First-principles data

[r²SCAN] ScAu2Zn2 (space group I4/mmm): calculated VBM–CBM gap = 0.00 eV